Calculated properties

trigonal N4O2Ti9(10-13) surface (space group #165) / DFT (r2SCAN) / electron work function 3.19 eV
MnFe4Ga (space group P-3m1), (11-21) surface / DFT (r2SCAN) / electron work function 4.13 eV
orthorhombic BaNiZn2(010) surface (space group #63), spin polarization neglected / DFT (r2SCAN) / electron work function 1.94 eV
Y4Mg3Tl (space group R-3m), (01-12) surface / DFT (r2SCAN) / electron work function 3.13 eV
tetragonal Ga2Ti(118) surface (space group #141) / DFT (r2SCAN) / electron work function 4.31 eV
orthorhombic CN2Ti4(001) surface (space group #63) / DFT (r2SCAN) / electron work function 3.69 eV
orthorhombic BiLaSn(021) surface (space group #63) / r2SCAN+rVV10 / electron work function 4.35 eV
monoclinic S3Zr2(001) surface (space group #12) / DFT (PBEsol) / electron work function 3.32 eV
orthorhombic S2Sc4Si(023) surface (space group #63) / DFT (r2SCAN) / electron work function 3.14 eV
Fe2Be (space group I4/mcm), (111) surface / DFT (r2SCAN) / electron work function 4.35 eV
monoclinic Cr2MoV8(010) surface (space group #12) / DFT (r2SCAN) / electron work function 3.70 eV
AuBe5-type Ni5Zr(100) surface (space group #216) / DFT (r2SCAN) / electron work function 4.70 eV
tetragonal N4Zr5(310) surface (space group #87) / DFT (r2SCAN) / electron work function 2.70 eV
HfMnSb2 (space group P-3m1), (01-11) surface / DFT (PBEsol) / electron work function 4.30 eV
rhombohedral GeS3Y4(01-15) surface (space group #166) / DFT (r2SCAN) / electron work function 3.22 eV
tetragonal CaIr2Zr2(103) surface (space group #139) / DFT (r2SCAN) / electron work function 3.16 eV